Calculated properties

An O atom (neighbours Ga at 1.84 Å (which has 4 O), Zn at 1.87 Å (3 O), Zn at 1.90 Å (3 O); 3.25 Å from the defect) at an O vacancy with one H 2.5 Å away (charge -1; as H on metal; the missing O was bonded to 1 In and 2 Zn; the metals nearest to the vacant site are Zn at 1.2 Å, In at 1.9 Å, Zn at 2.8 Å, Ga at 3.1 Å and Ga at 3.4 Å) in amorphous InGaZnO4 of low density (5.24 g/cm³) was studied in LAK ΔSCF on r2SCAN geometries (remark: not checked against measurements; a learned potential made the glass; metals trap two of the electrons, and in HSE06 such forms are almost never as stable as charge +1; without the cell's charged background, about 0.2 eV higher per unit of positive charge), where its core-electron binding energy shift ΔCEBE of O 1s from the O mean in the defect-free film equals 0.79 eV.
Within r2SCAN ΔSCF on HSE06 geometries, an O atom (bonded to 4 Zr at 2.08 to 2.40 Å; 2.6 Å from the defect's centre; 6.0 Å into the amorphous ZrO2 from the interface) at an O vacancy (charge +2; 5.7 Å into the amorphous ZrO2 from the interface) in a stack of bilayer of a-ZrO$_2$ on top of a-Al$_2$O$_3$ (remark: atoms' shifts narrowly missed their lab check; one small model of the interface; includes a wider rearrangement of the stack) is found to have an O 1s binding energy shift relative to the average inside the defect-free amorphous ZrO$_2$ of 0.29 eV.
An O atom (in CH3AlClO3; bonded to 2 O) of the adsorbed product of the step O-AlMeCl* + O3 → O-AlCl(CH2-OOOH)* (earlier: AlMe2Cl monomer binds at O-H and loses Me as CH4) on (101)-oriented α-cristobalite SiO$_2$ with a single-silanol surface concentration of 4.9 × 10¹⁴ cm⁻² (areal coverage of 0.61 per square nanometer) was studied in PBEsol ΔSCF on r2SCAN+rVV10 geometries (remark: not checked against measurements; the product may have lower forms; less sure, as electrons probably drifted into a level that the hole pulls down), where its O 1s BE shift relative to gas-phase O$_3$, O bonded to 2 O equals -6.26 eV.
An O atom (neighbours Ga at 1.86 Å (which has 4 O), In at 2.04 Å (5 O), In at 2.31 Å (5 O); 1.98 Å from the defect) at an O vacancy (charge +2; the missing O was bonded to 1 In and 2 Ga; nearest metals Ga at 2.2 Å, In at 2.2 Å, Ga at 2.8 Å, Zn at 3.0 Å and In at 3.1 Å) in amorphous phase of In-Ga-Zn-O with 2:3:1 cation stoichiometry was studied in HSE06 ΔSCF on r2SCAN geometries (remark: not checked against measurements; a learned potential made the glass; without the cell's charged background, about 0.2 eV higher per unit of positive charge), where its core-electron binding energy shift ΔCEBE of O 1s from the O mean in the defect-free film equals 0.30 eV.
Within LAK ΔSCF on r2SCAN geometries, an O atom (bonded to 4 Hf at 2.09 to 2.48 Å; 2.5 Å from the defect's centre; 4.2 Å into the monoclinic HfO2(010) from the electrode's outer plane) at an O vacancy (4.4 Å into the monoclinic HfO2(010) from the electrode's outer plane) in a stack of TiN(001)/m-HfO$_2$(010)/TiN(001) stack (remark: atoms' shifts narrowly missed their lab check; one small model of the interface; the stack has a lower, rebuilt form; the shift's zero is unsure by a few tenths of an eV) is found to have an O 1s BE shift (zero at the mean line of defect-free monoclinic HfO$_2$(010), 3–5.5 Å from the metal) of 0.27 eV.
An O atom (bonded to 3 Al at 1.76 to 1.82 Å; 2.6 Å from the defect's centre; 2.9 Å into the amorphous Al2O3 from the interface) at an O vacancy (charge 0; 5.2 Å into the amorphous Al2O3 from the interface) in a stack of bilayer of a-Al$_2$O$_3$ on top of a-SiO$_2$ was studied in r2SCAN ΔSCF on HSE06 geometries (remark: atoms' shifts narrowly missed their lab check; one small model of the interface), where its O 1s core-level shift relative to the same atom in the defect-free structure equals 0.05 eV.
Within r2SCAN ΔSCF, Si on C's site next to interstitial O in 4H-SiC [P63mc] (4H polytype, charge 0, on the C site with 4 Si at 1.89 Å, atom: O with 2 Si at 1.59 to 1.61 Å, part of the defect) (remark: such values missed their lab check) is found to have a ΔE$_B$(O 1s) relative to O_C (q = +2) of -3.26 eV, an initial-state contribution to the O 1s core-level shift relative to substitutional O on the C site in charge state +2 of -4.06 eV and an O 1s XPS shift due to final-state effects (referenced to oxygen substituting for carbon in the +2 charge state) of 0.80 eV.
Within LAK ΔSCF on r2SCAN geometries, an O atom (neighbours Ga at 1.80 Å (which has 4 O), Ga at 1.86 Å (4 O), In at 2.22 Å (5 O)) in a-InGaO (In:Ga = 1:2) (non-defective cell, melt-quench realization 8) (remark: not checked against measurements; a learned potential made the glass) is found to have a core-electron binding energy shift ΔCEBE of O 1s from the O mean in the defect-free film of -0.21 eV.
Within r2SCAN ΔSCF on HSE06 geometries, an O atom (bonded to 2 Al at 1.94 to 1.96 Å and 2 Ga at 2.01 to 2.07 Å; 4.4 Å from the defect's centre; 0.8 Å into the amorphous Al2O3 from the interface at the Ga face (0001) of GaN) at an N vacancy with added 2 F (charge +1; 1.1 Å into the GaN from the interface at the Ga face (0001) of GaN) in a stack of GaN(0001)–Al$_2$O$_3$ interface structure (remark: atoms' shifts narrowly missed their lab check; one small model of the interface; the glass has partly ordered; includes a wider rearrangement of the stack) is found to have an O 1s core-level shift relative to the same atom in the defect-free structure of 0.48 eV.
The Re$_{Ti}$ defect in tetragonal strontium titanate (charge +3, atom: O with 1 Re at 1.87 Å, 1 Ti at 2.13 Å and 4 Sr at 2.75 to 2.93 Å, 1.9 Å from the defect) was studied in PBEsol ΔSCF on r2SCAN geometries (remark: such values missed their lab check; less sure, as charge may have moved towards the hole), where its O 1s binding energy shift with respect to the corresponding site in the pristine bulk equals 0.88 eV and its ΔE$_B$(O 1s) relative to the perfect-crystal O site average equals 0.88 eV.
An O atom (neighbours Zn at 1.88 Å (which has 4 O), Zn at 2.04 Å (4 O), In at 2.24 Å (6 O), In at 2.30 Å (5 O); 2.37 Å from the defect) at interstitial H (charge -1; as H on metal; nearest metals Zn at 1.6 Å, In at 1.8 Å, Zn at 2.4 Å, Zn at 2.9 Å and Zn at 3.1 Å) in amorphous In-Zn oxide (In:Zn = 1:2) was studied in r2SCAN ΔSCF (remark: not checked against measurements; a learned potential made the glass; usually not the lowest form at this charge; without the cell's charged background, about 0.2 eV higher per unit of positive charge), where its core-electron binding energy shift ΔCEBE of O 1s from the O mean in the defect-free film equals -0.43 eV.
An O atom (bonded to 1 Si at 1.66 Å and 2 Hf at 2.01 to 2.36 Å; 5.2 Å from the defect's centre; 1.1 Å into the amorphous HfO2 from the interface) at an O vacancy with added H (charge +3; 0.9 Å into the amorphous HfO2 from the interface) in a stack of bilayer of a-HfO$_2$ on top of a-SiO$_2$ was studied in r2SCAN ΔSCF on HSE06 geometries (remark: atoms' shifts narrowly missed their lab check; one small model of the interface; includes a wider rearrangement of the stack; atoms move off their sites; the passivant doesn't stay bonded at the defect), where its O 1s binding energy shift relative to the average inside the defect-free amorphous HfO$_2$ equals 2.14 eV.
An O atom (bonded to 2 Si of the surface) of reacted N2O (split into N2 (with no bond to the surface) and O (on Si)) on Si(110):H with a single H on every topmost Si atom (areal coverage of 0.80 per square nanometer) was studied in r2SCAN ΔSCF on r2SCAN+rVV10 geometries (remark: not checked against measurements; other products may be lower), where its ΔBE(O 1s) vs. O bonded to N in N$_2$O(g) equals -5.85 eV, its initial-state component of the O 1s binding energy shift with respect to O bound to N in gaseous N$_2$O equals -2.60 eV and its final-state relaxation contribution to the O 1s chemical shift from oxygen bonded to nitrogen in the free N$_2$O molecule equals -3.25 eV.
An O atom (in OS; bonded to S, and to Zr of the surface) of reacted SOCl2 (split into OS (on O and Zr), HCl (with H from the slab, on Zr) and Cl (on Zr)) on hydroxylated monoclinic ZrO2(-111), with 4.5 bridging OH per nm² (coverage 0.75 per nm²) was studied in HSE06 ΔSCF on r2SCAN+rVV10 geometries (remark: not checked against measurements; other products may be lower), where its ΔBE(O 1s) vs. O bonded to S in SOCl$_2$(g) equals -2.42 eV.
An O atom (bonded to 1 Si at 1.63 Å and 1 Zr at 1.94 Å with an angle of 130°; 3.1 Å from the defect's centre; 2.2 Å into the amorphous SiO2 from the SiO2/Hf0.5Zr0.5O2 interface nearest the channel's lower face) at interstitial H (charge -1; 2.5 Å into the amorphous SiO2 from the SiO2/Hf0.5Zr0.5O2 interface nearest the channel's lower face) in a stack of Hf0.5Zr0.5O2/SiO2 on Si(001) was studied in HSE06 ΔSCF (remark: atoms' shifts narrowly missed their lab check; one small model of the interface; atoms move off their sites), where its O 1s core-level shift relative to the same atom in the defect-free structure equals 0.05 eV.
Within r2SCAN ΔSCF, an O atom (neighbours In at 2.15 Å (which has 5 O), In at 2.16 Å (5 O), In at 2.27 Å (4 O), In at 2.33 Å (6 O); 2.94 Å from the defect) at an O vacancy (charge 0; the missing O was bonded to 3 In; nearest metals In at 1.9 Å, In at 2.0 Å, In at 2.3 Å, In at 2.5 Å and In at 3.4 Å) in In$_2$O$_3$ in the amorphous state (remark: not checked against measurements; a learned potential made the glass; it may ionize in a larger cell; includes a lasting rearrangement of the glass) is found to have a core-electron binding energy shift ΔCEBE of O 1s from the O mean in the defect-free film of 0.18 eV.